Formula & Space group & Theory & Lowest optical phonon at the zone centre (negative if imaginary) [cm⁻¹] \\
\hline
hexagonal Hg3S2Te & P6_3mc, #186 & PET-OMAD-S (machine-learned potential) & 11.34 \\